DFT results

We ran HSE06 hybrid DFT on Mg₄Zr₄Pd₇Pt (Cm, no. 8) and found that its average DOS within approximately ±0.4 eV of the Fermi level is 0.505 states/eV per atom and its ΔE_mix vs. P63/mmc MgZrPd₂ and P63/mmc MgZrPt₂ is -7.769 meV/atom.
We ran r2SCAN meta-GGA on Y₃As₂PO₁₂ (C222, no. 21) and found that its theoretical E_g is 4.79 eV.
When a neutral B interstitial in Mo2RhPt (P4/mmm) (32-atom cell, from the pure elements) is calculated with DFT (PBEsol), the formation energy E_f is 0.70 eV.
When a neutral Ti-on-Nb antisite in TiNbZn4 (F-43m) (24-atom cell) is calculated with DFT (PBEsol), the average DOS within approximately ±0.4 eV of the Fermi level is 0.993 states/eV per atom.
We ran r2SCAN meta-GGA on CaLaCd₂ (Fm-3m, no. 225) and found that its average DOS within approximately ±0.4 eV of the Fermi level is 0.632 states/eV per atom.
When HfPtNiZn (100) (I-4m2, no. 119) (t_film = 9.9 Å) is calculated with HSE06 hybrid DFT, the electron work function is 4.30 eV.
We ran r²SCAN+SOC on BaPdAs (11-20) (P-6m2, no. 187) (t_film = 10.8 Å) and found that its electron work function is 3.31 eV.
We ran r²SCAN+D3(BJ)-ATM on TiVRhGa (110) (F-43m, no. 216) (t_film = 4.3 Å) and found that its electron work function is 4.35 eV.
When ordered Hf₀.₂Zr₀.₄Ti₀.₄N (110) (I4mm, no. 107) (t_film = 6.6 Å) is calculated with DFT (PBEsol), the average DOS within approximately ±0.2 eV of the Fermi level is 0.393 states/eV per atom.
We ran DFT (PBEsol) on PrTiGe (100) (P4/nmm, no. 129) (t_film = 8.0 Å) and found that its electron work function is 2.82 eV.
We ran DD-r²SCANH on a neutral Al antisite on the P site (site 1 of 3) in ordered Ga₀.₇₅Al₀.₂₅P₀.₃₇₅As₀.₆₂₅ (Pm, no. 6) (32 atoms per supercell) and found that its theoretical width of the largest electronic gap close to E_F is 0.783 eV and its theoretical energy gap between occupied and unoccupied states is 0.000 eV.
When Al incorporated on the vanadium sublattice in 1T-vanadium(IV) selenide (1-in-9 replacement) is calculated with r²SCAN+D3(BJ), the energy of substitution is 0.63 eV.
We ran DFT (PBEsol) on the neutral Al vacancy (site 2 of 4) in ScAl₂N₃ (P3m1, no. 156) (48 atoms per supercell) and found that its total spin moment per cell is 3 μB and its largest local spin magnetic moment μ_spin is 0.526 μB.
When yttrium hexaboride (YB₆) (Pm-3m, no. 221) is calculated with r²SCAN+D3(BJ)-ATM+SOC, the average DOS within approximately ±0.4 eV of the Fermi level is 0.118 states/eV per atom.
We ran HSE06 hybrid DFT on Co substituting for Pd in a sheet of PdF4 (1 in 4) and found that its theoretical width of the largest electronic gap close to E_F is 0.787 eV, its theoretical energy gap between occupied and unoccupied states is 0.787 eV, its total spin moment per cell is 3 μB and its largest local spin magnetic moment μ_spin is 2.359 μB.
When a (11-20)-oriented slab of SrSn₂Ge₂ (thickness ≈ 10 Å, indices referred to the ordered cell) is calculated with HSE06 hybrid DFT, the theoretical E_g is 0.00 eV.
As measured, Pt (Fm-3m) has a band gap of 0 eV (a metal, no gap). We ran r2SCAN meta-GGA on platinum (Pt) and found that its theoretical E_g is 0.00 eV.
We ran HSE06 hybrid DFT on CdZnSn2As4 (I-4) and found that its theoretical width of the largest electronic gap close to E_F is 0.588 eV and its theoretical energy gap between occupied and unoccupied states is 0.588 eV.
When a neutral Y vacancy in Y2Ni4CuP3 (P-4m2) (40-atom cell, from the pure elements) is calculated with MACE-MPA-0 (machine-learned potential), the formation energy E_f is 4.20 eV.
We ran vdW-DF-cx on a (001)-oriented slab of chromium tetraphosphide (CrP₄) (thickness ~11 Å, As replacing the outermost P atoms) and found that its electron work function is 5.05 eV.
We ran DFT (PBEsol) on a neutral Cu-on-Sn antisite in ZrCu2Sn (P63/mmc) (32-atom cell) and found that its average DOS within approximately ±0.4 eV of the Fermi level is 0.236 states/eV per atom.
We ran DFT (PBEsol) on a (10-11)-oriented slab of aluminium diboride (AlB₂) (≈10-Å-thick layer) and found that its cell parameter a is 3.000 angstrom, its cell parameter along the b axis is 8.346 angstrom, its average nearest-neighbor distance is 1.896 angstrom and its vertical height h between the lowest and highest atoms is 8.422 angstrom.
When RbMgBi (100) (P4/nmm, no. 129) (t_film = 4.9 Å) is calculated with HISS, the E_vac − E_CBM is 1.82 eV.
We ran DFT (PBEsol) on Co substituting for Mg (4-fold site) in Mg2SiO4 (Cmc21) (1 in 12) and found that its total spin moment per cell is 3 μB and its largest local spin magnetic moment μ_spin is 2.491 μB.
We ran HSE06 hybrid DFT on YHf₂Rh₃ (101) (P4/mmm, no. 123) (t_film = 9.2 Å) and found that its electron work function is 3.46 eV.
We ran r2SCAN meta-GGA on Sc₂TiO₅ (Cmc2₁, no. 36) and found that its theoretical width of the largest electronic gap close to E_F is 3.717 eV and its theoretical energy gap between occupied and unoccupied states is 3.717 eV.
When a neutral La-on-In antisite in SrLaIn (P63/mmc) (36-atom cell) is calculated with DFT-LDA, the theoretical energy gap between occupied and unoccupied states is 0.000 eV.
When CaAuInGa (110) (Cmc2₁, no. 36) (t_film = 4.2 Å) is calculated with PET-OMat-S (machine-learned potential), the surface energy γ is 0.74 J/m2.
When Ga₅NP₄ (100) (Imm2, no. 44) (t_film = 3.7 Å) is calculated with DFT (PBEsol), the E_vac − E_CBM is 3.78 eV.
When a neutral Au antisite on the Zn site (5-fold site) in Ba₂Au₄Zn₃Ga (P-4m2, no. 115) (30 atoms per supercell, pure elements as reference) is calculated with r²SCAN+SOC (remark: doubtful: it includes the strain energy of another functional's geometry), the formation energy E_f is -0.07 eV.
We ran r2SCAN meta-GGA on a neutral N antisite on the As site in Ti₃AsN (Cmcm, no. 63) (30 atoms per supercell) and found that its average displacement of first-nearest-neighbor atoms away from the defect site is -0.114 angstrom and its largest host-atom relaxation distance is 0.166 angstrom.
When the neutral Bi vacancy in Bi₂Pd (Fm-3m, no. 225) (24 atoms per supercell) is calculated with MS-B86bl, the average DOS within approximately ±0.4 eV of the Fermi level is 0.454 states/eV per atom.